Calculated properties

Calculations on Ca4Se3 (space group R-3m) with DFT-PBEsol yield a calculated bandgap energy of 0.00 eV.